| compound | system | theory | remark | result |
|---|---|---|---|---|
| ZrSe₃(001) [P2₁/m]/Al₂O₃(100) [C2/m] interface | - | r2SCAN+rVV10 with HSE06 band edges | - | valence offset (film less substrate) 1.95 eV; conduction offset (film less substrate) -3.74 eV |
| Ba₂NF(101̄4) [R3̄m]/ScF₃(100) [Pm3̄m] interface | - | r2SCAN+rVV10 with HSE06 band edges | - | valence offset (film less substrate) 5.52 eV; conduction offset (film less substrate) -1.43 eV |
| InₓAl₁₋ₓP (x = 0.125)/GaP heterojunction (substrate: Al₀.₄₃₇₅Ga₀.₅₆₂₅P(001)) | - | HSE06+SOC | - | electron barrier from the first layer into the second 0.506 eV; hole barrier from the first layer into the second -0.433 eV; calculated first layer's gap 2.114 eV; calculated second layer's gap 2.187 eV |
| Cl as an interstitial at the interface of NiSi(212) on Si(001) | 0.56×10¹⁴ per cm² | DFT-r2SCAN | another sort of site lies lower; the contact is strongly strained; an idealized interface; this method failed its lab check | segregation energy (from the interior of Si) -2.08 eV; segregation energy (from the interior of NiSi) -4.27 eV |
| SrTa₂O₆(100) [Pnma]/ZnSe(110) [F4̄3m] interface | - | r2SCAN+rVV10 with HSE06 band edges | - | valence offset (film less substrate) -3.71 eV; conduction offset (film less substrate) -1.25 eV |
| crystalline MoZr/a-HfO₂ interface, interfacial oxygen 7 nm⁻² | - | DFT-r2SCAN | a learned potential made the glass | work function of the parted electrode 3.934 eV; unrelaxed work of separation 2.979 J/m² |
| AuSe (2L) | - | r2SCAN+rVV10 | - | normal stiffness 66.1 GPa/nm; shear stiffness 35.5 GPa/nm; gap between the layers' outermost nuclei 1.590 Å |
| a-Ba₀.₆La₀.₄O₁.₂ on top of InGaAs₂ | - | r2SCAN with hybrid band edges | a learned potential made the glass; this method failed its lab check | electron barrier 1.946 eV; hole barrier 1.646 eV |
| a-Ti₀.₉Si₀.₁O₂ on top of GaN | - | r2SCAN with hybrid band edges | a learned potential made the glass; this method failed a lab check: barrier for electrons | electron barrier 0.773 eV |
| Pd₁₃Te₃(100) [Fd3̄m]/YNiBi(100) [F4̄3m] Schottky contact | - | r2SCAN+rVV10 with HSE06 band edges | this method failed a lab check: a barrier's change between two metals on one substrate | electron barrier 0.20 eV; hole barrier 0.02 eV |
| Ag₂ZnSiS₄(010) [Pc]/Sr₂TiO₄(110) [I4/mmm] | - | r2SCAN+rVV10 | - | work of separation 0.75 J/m²; shortest distance across 1.93 Å; interface dipole 1.24 eV |
| SrHfO₃(010) [Pnma]/Pt(100) [Fm3̄m] | - | r2SCAN+rVV10 | an idealized interface; this method failed its lab check | inverse interface capacitance with frozen ions -2.5 m²/F; added equivalent oxide thickness with frozen ions -0.9 Å |
| interface between TiN(001) and La₂SiO₅(100) | - | r2SCAN+rVV10 | - | spacing 2.15 Å |
| AlInP₂(100) [P4̄m2] [zincblende (110)]/CuAlSe₂(110) [I4̄2d] interface | - | DFT-HSE06 | not checked against measurements | valence offset (film less substrate) 0.12 eV; conduction offset (film less substrate) 0.00 eV |
| Ti₃Al(0001) [P6₃/mmc]/SiO₂(101) [I4̄2d] Schottky contact | - | r2SCAN+rVV10 with HSE06 band edges | this method failed a lab check: a barrier's change between two metals on one substrate | electron barrier 2.64 eV; hole barrier 5.19 eV |
| amorphous Sn0.6Al0.4O1.8 on 4H-SiC | - | r2SCAN with hybrid band edges | a learned potential made the glass | hole barrier 2.519 eV |